Computed values

## monoclinic Pb2CdS2Se (space group C2)
DFT (LDA) results
remark: doubtful: it includes the strain energy of another functional's geometry
formation energy from the elements: -0.53 eV/atom

## monoclinic Zr4Mo3 (space group C2/m)
DFT-r2SCAN results
mass per unit volume: 8.012 g/cm³
average distance from each atom to its closest neighbor: 2.788 Å
a: 10.22 Å
b lattice parameter: 4.746 Å
lattice parameter c: 5.619 Å
conventional unit-cell parameter β: 96.85 degrees